r2SCAN's bands fitted to HSE06's (with spin-orbit coupling) predicts that MgCd3Se4 (I-42m) has a band gap of the bands used, in HSE06 with spin-orbit coupling of 1.92 eV.